With PBEsol on HSE06 geometries, we obtain for a pair made of nitrogen incorporated on the arsenic sublattice and oxygen incorporated on the arsenic sublattice in cubic GaAs (charge 0, spin 1/2, about Cs symmetry, nucleus: As with 4 Ga at 2.44 to 2.55 Å, 2.55 Å from the atom with the most spin, mean of 2 alike) (remark: this charge is never the stable one) an arsenic-75 quadrupolar coupling constant CQ of 31.1 MHz and a spin density integrated over the atom's Voronoi cell of 0.067 electrons.
With DFT-HSE06, we obtain for a pair made of arsenic incorporated on the silicon sublattice and gallium incorporated on the silicon sublattice in α-quartz SiO2 (P3221, trigonal) (charge -1, spin 1/2, about C1 symmetry, nucleus: As with 4 O at 1.69 to 1.88 Å, part of the defect and with the most spin) (remark: this charge is never the stable one) an arsenic-75 quadrupolar coupling constant CQ of -131 MHz, an asymmetry parameter of the electric-field-gradient (EFG) tensor of 0.10, a spin density integrated over the atom's Voronoi cell of 0.381 electrons, a spin-up minus spin-down s occupation in the atom's PAW sphere of 0.164 electrons, a spin-up minus spin-down p occupation in the atom's PAW sphere of 0.090 electrons and a d-orbital spin population in the atom's PAW sphere of 0.013 electrons.
With DFT-HSE06, we obtain for a pair made of arsenic incorporated on the germanium sublattice and fluorine incorporated on the oxygen sublattice in rutile GeO2 (P42/mnm, tetragonal) (charge +1, spin 1/2, about Cs symmetry, nucleus: As with 5 O at 1.78 to 1.94 Å, part of the defect and with the most spin) (remark: this charge is never the stable one) an arsenic-75 quadrupolar coupling constant CQ of -62.4 MHz, an asymmetry parameter of the electric-field-gradient (EFG) tensor of 0.33, a spin density integrated over the atom's Voronoi cell of 0.340 electrons, a spin-up minus spin-down s occupation in the atom's PAW sphere of 0.278 electrons, a spin-up minus spin-down p occupation in the atom's PAW sphere of 0.055 electrons and a d-orbital spin population in the atom's PAW sphere of 0.002 electrons.
Calculations on As on N's site next to Mn on Ga's site in wurtzite GaN (P63mc) (charge -1, spin 5/2, about C3v symmetry, nucleus: As with 3 Ga at 2.25 Å and 1 Mn at 2.35 Å, part of the defect, 2.35 Å from the atom with the most spin) with DFT-HSE06 yield an arsenic-75 quadrupolar coupling constant CQ of -45.9 MHz, an asymmetry parameter of the electric-field-gradient (EFG) tensor of 0.00, a spin density integrated over the atom's Voronoi cell of 0.049 electrons, a spin-up minus spin-down s occupation in the atom's PAW sphere of 0.007 electrons, a spin-up minus spin-down p occupation in the atom's PAW sphere of -0.002 electrons and a d-orbital spin population in the atom's PAW sphere of 0.009 electrons.
Calculations on the arsenic–vacancy pair (E center) in diamond-cubic Ge (at the measured lattice, charge 0, spin 1/2, about Cs symmetry, nucleus: As with 3 Ge at 2.48 Å, part of the defect, 3.62 Å from the atom with the most spin) with PBEsol on HSE06 geometries (remark: probably depends on the cell's size; sensitive to the k-mesh) yield an arsenic-75 quadrupolar coupling constant CQ of -56.6 MHz and a spin density integrated over the atom's Voronoi cell of 0.006 electrons.